Cl₄Cs₂I₂Tc in No. 139, neutral vacant cesium site (Va_{Cs}), supercell size: 36 atoms; HSE06; mean density of states in a window of roughly ±0.4 eV centred on EF: 0.423 states/eV per atom
AgO₂Tl in No. 166, (112̄0) slab, slab thickness = 8.6 Å; PBEsol; IP: 5.30 eV
Zr6NbMoC8 in C2/m, S substituting for C (site 2 of 4), 1 in 24; PBEsol (remark: doubtful: the cell's symmetry or starting geometry may have kept it from a lower structure); mean density of states in a window of roughly ±0.4 eV centred on EF: 0.257 states/eV per atom
BiIn₃Se₆ in No. 11; PBEsol; ΔEf: -0.45 eV/atom
CuInPd₂ in No. 139, neutral antisite palladium on the copper sublattice (Pd_{Cu}), supercell size: 32 atoms; r2SCAN; average outward displacement of the defect's nearest neighbors: 0.024 angstrom; greatest distance moved by any host atom: 0.060 angstrom
CuNiZr₂ in No. 11, (0 1 0) slab, slab thickness = 8.3 Å; mBEEF; electron work function: 3.84 eV
Pt₄Zr₃ in No. 148; r2SCAN; unit-cell edge length a: 12.61 angstrom; c lattice constant: 5.552 angstrom
CrMnNb₂ in No. 225, neutral antisite niobium on the chromium sublattice (Nb_{Cr}), supercell size: 32 atoms; r2SCAN; mean density of states in a window of roughly ±0.4 eV centred on EF: 0.775 states/eV per atom
Ta3TiC4 in I4/mmm; r2SCAN; unit-cell edge length a: 4.441 angstrom; c lattice constant: 8.863 angstrom; ρ: 12.14 g cm⁻³; average nearest-neighbor distance: 2.207 angstrom; closest atom–atom distance: 2.192 angstrom
Mo₃S₁₀Ta₂ in No. 8, ultrathin sheet, 2L; rVV10; electron work function: 6.03 eV
CdO in No. 186, neutral hydrogen interstitial (Hᵢ), supercell size: 32 atoms; AK13; calculated largest gap near EF: 0.830 eV; calculated HOMO-LUMO energy gap ΔEHL: 0.000 eV; vs observed: undoped CdO (Fm-3m): optical gap = 2.5 eV
Pd₅SnY in No. 123; r2SCAN; mean density of states in a window of roughly ±0.4 eV centred on EF: 0.195 states/eV per atom
AuSe₄Y₅ in No. 87, (1 0 0) slab, slab thickness = 4.5 Å; r2SCAN; surface energy γ: 0.99 J m-2
Cu₂O₇V₂ in No. 43, (0 1 0) slab, slab thickness = 5.1 Å; PBEsol (remark: not the ground state; doubtful: the cell isn't fully relaxed); magnetic moment per atom: 0.17 μ_B/atom
K₂Se₄SrTh in No. 10, neutral vacant selenium site (Va_{Se}) (next to 3 K, 1 Sr and 2 Th), supercell size: 32 atoms; HSE06; calculated largest gap near EF: 2.140 eV; calculated HOMO-LUMO energy gap ΔEHL: 0.587 eV
Rh₈Ru in No. 139, (1 0 0) slab, slab thickness = 4.0 Å; PBEsol; mean density of states in a window of roughly ±0.2 eV centred on EF: 1.863 states/eV per atom
In₂MgSr₂ in No. 127; r2SCAN; mean density of states in a window of roughly ±0.4 eV centred on EF: 0.743 states/eV per atom
Ga₂Hf₂Pt in No. 12, zirconium substitutional on hafnium (Zr_{Hf}) (10-fold site), 1/12 substitution; r2SCAN; unit-cell edge length a: 10.06 angstrom; cell length b: 4.082 angstrom; c lattice constant: 9.658 angstrom; mean distance between the dopant and its 10 nearest neighbours: 2.991 angstrom; volume change per atom: 0.220 %
Ba2Mg4Sn3Sb in P-4m2; r2SCAN; unit-cell edge length a: 4.982 angstrom; c lattice constant: 11.88 angstrom
monoclinic wolframite NbO₄Sc, arsenic substitutional on scandium (As_{Sc}), 1/4 substitution; r2SCAN; energy of substitution: 7.85 eV
Ca₆O₈Sn in No. 225, phosphorus substitutional on oxygen (P_{O}) (6-fold site), 1/16 substitution; PBEsol+SOC; M_tot per cell: 0.998 Bohr magnetons; maximum local spin moment: 0.307 Bohr magnetons; largest single-atom μ_orb (magnitude): 0.009 Bohr magnetons
Cd₄HgSeTe₄ in No. 44, (1 0 0) slab, slab thickness = 6.8 Å; PBEsol; IP: 5.25 eV
TaS2 in R-3m, Bi substituting for Ta, 1 in 8; r²SCAN+D3(BJ); mean density of states in a window of roughly ±0.4 eV centred on EF: 0.424 states/eV per atom
Ti3Rh4Au in R-3m, neutral Au vacancy, 32-atom cell; r2SCAN; mean density of states in a window of roughly ±0.4 eV centred on EF: 0.687 states/eV per atom